aqueous [Co(C₃H₄N₂)(OH)(H₂O)₄]⁺ ion, octahedral, quartet, ligand bound by 1 ring N, protonated at ring N; ligand, in any protonation state: imidazole
functional: ωB97M-V/SMD//B3LYP-D4 with no outer waters
q_IAO(Co): 1.39 e
intrinsic atomic orbital charge on the imidazole ligand: 0.13 e
IAO charge on the hydroxide ligand: -0.79 e
⟨q_IAO⟩ of the H₂O ligands: 0.07 e
IAO partial charge of the most positively charged hydrogen atom: 0.426 e
electron spin population at the cobalt centre: 2.78